Calculated properties

crystal; symmetry; method; remark; mean electron mass [m_e]
Ag4C2S3O3; Pm, #6; r2SCAN+D4; -; 0.83
PbMg3SSe3; Pmm2, #25; PBEsol; -; 0.48
Sr2ScSbO6; Fm-3m, #225; r2SCAN+D3(BJ); -; 0.57
ordered K0.5Na0.5TaO3; Fm-3m, #225; MGGAC; -; 0.42
Mg2SnGeN4; Pc; TASK; -; 0.27
Ba3WO6; C2/m, #12; r2SCAN; -; 0.76
Mg4SSeTe2; P3m1; rSCAN; -; 0.25
LuScSe2BrCl; Pmm2, #25; LDA; -; 0.90
Sr2CdP2; Cmc21; r2SCAN; -; 0.19
CdBe3S2Te2; Pm, #6; AM05+U; -; 0.23
Ag2ZnSiS2Te2; C2, #5; TM; -; 0.17
TlHI2; C2/c; TASK; -; 0.54
Ti2N2O; I4/mmm, #139; HSE06; doubtful; 0.33
CuScTe2; R3m, #160; MVS; -; 1.96
Ag2LiAsTeSe3; P1, #1; EV93; -; 0.19
CuAl2PS2; I-4m2; WC; -; 0.37
K2SF6; Fm-3m, #225; PBEsol; -; 1.40
MgHgZnS3; Cm, #8; r2SCAN; -; 0.20
ordered Mg0.5Cd0.25Zn0.25Se; I-42m, #121; HSE06; -; 0.17
Al2S2Se; Imm2, #44; PBEsol+D3(BJ); -; 0.40
CsNaS; P4_2/mmc, #131; GAM; -; 0.33
tetragonal LiYO2; I41/amd; r2SCAN; -; 0.49
ordered Mg0.25Cd0.75Te0.25S0.75; Cm, #8; HSEsol; -; 0.17
Ba3TiS4O; R3m, #160; r2SCAN; -; 0.97